First-principles data

According to r2SCAN ΔSCF on r2SCAN+rVV10 geometries, an N atom (in H3N2; bonded to H and N, and to 2 Pt of the surface) of the adsorbed product of the step N2H4 → NHNH2* + H* (N2H4 dissociates at a bond to H) on bare Pt(111) surface (adsorbed at an areal density of 0.94/nm²) (remark: the program warned about the relaxation's electronic state; the product may have lower forms) has a BE(N 1s) relative to the Fermi edge with single-line experimental calibration of 399.51 eV.

According to RPBE ΔSCF on r2SCAN+rVV10 geometries, an N atom (in C4H11NSi; bonded to 2 C and Si, and to Ir of the surface) of reacted SiH3(NEt2) (split into C4H11NSi (on Ir and O), OH (with O from the slab, with no bond to the surface) and H (on Ir)) on Ir(111) with one fcc-bound O atom per four top-layer Ir atoms (2×2 periodicity) (adsorbed at an areal density of 0.98/nm²) (remark: its lab check passed, but had no case like this; other products may be lower) has a BE(N 1s) relative to the Fermi edge with single-line experimental calibration of 398.46 eV.

At the r2SCAN ΔSCF level, an added N atom (bonded to 3 Ti at 2.07 to 2.26 Å and 2 Hf at 2.09 to 2.26 Å; 1.5 Å outside the electrode's outer plane that the polarization points towards) at interstitial N (1.5 Å outside the electrode's outer plane that the polarization points towards) in a stack of TiN(111)–orthorhombic Hf₀.₅Zr₀.₅O₂–TiN(111) sandwich structure with its oxygen content raised by 5.6 atoms/nm² (remark: atoms' shifts narrowly missed their lab check; one small model of the interface; the oxide has a head-to-head domain wall; includes a wider rearrangement of the stack) shows a N 1s CEBE (zero at EF, scale calibrated to one measured line) of 397.24 eV and a N 1s BE shift vs. the mean BE inside the defect-free electrode of 0.26 eV.

According to PBEsol ΔSCF on r2SCAN+rVV10 geometries, an N atom (bonded to 2 C and Si, and to Si of the surface) of intact adsorbed SiMe2(NMe2)2 on α-cristobalite SiO2(101) with 4.9 F per nm² (coverage 0.61 per nm²) (remark: its lab check passed, but had no case like this) has a N 1s core ionization energy (relative to the vacuum level of the surface with no adsorbate, calibrated using one experimental peak) of 405.74 eV.

According to PBEsol ΔSCF on r2SCAN geometries, an N atom (bonded to 5 Ti at 2.06 to 2.10 Å; 3.0 Å from the defect's centre; 4.3 Å into the electrode from the electrode's other outer plane) at an N vacancy (4.3 Å into the electrode from the electrode's outer plane) in a stack of TiN(001)/a-HfO₂/TiN(001) stack with 5.2 extra O atoms per nm² (remark: atoms' shifts narrowly missed their lab check; one small model of the interface; the stack has a lower, rebuilt form; includes a wider rearrangement of the stack) has a N 1s CEBE (zero at EF, scale calibrated to one measured line) of 396.88 eV, a N 1s BE shift vs. the mean BE inside the defect-free electrode of -0.62 eV, an initial-state component of the N 1s binding-energy shift, referenced to the average peak position inside the electrode in the defect-free structure of -0.52 eV and a contribution of final-state effects to the nitrogen 1s XPS shift from the mean peak position inside the electrode of the defect-free system of -0.10 eV.

At the r2SCAN ΔSCF on r2SCAN+rVV10 geometries level, an N atom (in C6H19AlN3; bonded to H, 2 C and Al) of reacted Al(NMe2)3 (turned into C6H19AlN3 (with H from the slab, on O)) on Si(100)-(2×1), with one OH and one H on each dimer, and every OH on the same side of the row (coverage 0.85 per nm²) (remark: its lab check passed, but had no case like this; the surface is metastable, as it has a lower form; other products may be lower) shows a N 1s core ionization energy (relative to the vacuum level of the surface with no adsorbate, calibrated using one experimental peak) of 405.81 eV.

According to HSE06 ΔSCF on r2SCAN+rVV10 geometries, an N atom (in C4H13AlN; bonded to 3 C and Al) of the adsorbed product of the step O-H* + AlH3(NEtMe2) → O-AlH2(NEtMe2)* + H2 on α-Al₂O₃ (0001) (hydroxylated, bridging OH: 15.3 nm⁻²) (adsorbed at an areal density of 0.73/nm²) (remark: its lab check passed, but had no case like this; the product may have lower forms) has a N 1s core ionization energy (relative to the vacuum level of the surface with no adsorbate, calibrated using one experimental peak) of 404.50 eV.

According to RPBE ΔSCF on r2SCAN+rVV10 geometries, an N atom (bonded to 2 C and Hf, and to Ru of the surface; one of 3 alike) of intact adsorbed Hf(NEt2)4 on bare Ru(0001) surface (adsorbed at an areal density of 0.63/nm²) (remark: its lab check passed, but had no case like this) has a BE(N 1s) relative to the Fermi edge with single-line experimental calibration of 398.53 eV.

At the r2SCAN ΔSCF on r2SCAN+rVV10 geometries level, a surface N atom (bonded to 2 Si, and to C of the adsorbate; 0.3 Å below the adsorbate-free surface's top heavy atom; one of 2 alike) beside reacted hexafluoroacetylacetone (enol) (split into C5HF6O2 (on N and Si) and H (on N)) on pristine (0001) facet of β-phase Si₃N₄ (adsorbed at an areal density of 0.67/nm²) (remark: its lab check passed, but had no case like this; the surface is metastable, as it has a lower form; other products may be lower) shows a N 1s core ionization energy (relative to the vacuum level of the surface with no adsorbate, calibrated using one experimental peak) of 403.26 eV, a XPS chemical shift of N 1s from the substrate component of 0.62 eV, a N 1s initial-state shift vs. the substrate line of 0.33 eV and a final-state contribution to the N 1s core-level shift relative to the substrate peak of 0.29 eV.

According to RPBE ΔSCF on r2SCAN+rVV10 geometries, a surface N atom (bonded to 4 Ta, and to Al of the adsorbate; 0.3 Å above the adsorbate-free surface's top heavy atom) beside intact adsorbed AlMe2(OiPr) on distorted cubic TaN(100) without adsorbates (adsorbed at an areal density of 0.65/nm²) (remark: its lab check passed, but had no case like this; the thin slab distorts; the surface is metastable, as it has a lower form; the slab is probably too thin, so it may be 0.4 eV off) has a BE(N 1s) relative to the Fermi edge with single-line experimental calibration of 397.75 eV and a XPS chemical shift of N 1s from the substrate component of -0.70 eV.

According to RPBE ΔSCF on r2SCAN+rVV10 geometries, an N atom (in C8H27HfN4; bonded to H, 2 C and Hf; donating an H bond to O; one of 3 alike) of reacted Hf(NMe2)4 (turned into C8H27HfN4 (with H3 from the slab, on O)) on TiN(111), with a full layer of O in the places of the next N, and H on one O in three (coverage 0.62 per nm²) (remark: its lab check passed, but had no case like this; an idealized termination; other products may be lower; the hole is probably overscreened in this small cell) has a BE(N 1s) relative to the Fermi edge with single-line experimental calibration of 400.96 eV and a XPS chemical shift of N 1s from the substrate component of 3.74 eV.

According to r2SCAN ΔSCF on r2SCAN+rVV10 geometries, a surface N atom (bonded to 2 H, and to C of the adsorbate; 2.0 Å above the adsorbate-free surface's top heavy atom) beside reacted CO2 (turned into CH2NO2 (with NH2 from the slab, on Hf)) on aminated monoclinic HfO₂(001) (bridging NH₂: 3.8 nm⁻², bridging OH: 3.8 nm⁻²) (adsorbed at an areal density of 0.95/nm²) (remark: its lab check passed, but had no case like this; the surface is metastable, as it has a lower form; other products may be lower) has a N 1s core ionization energy (relative to the vacuum level of the surface with no adsorbate, calibrated using one experimental peak) of 405.14 eV.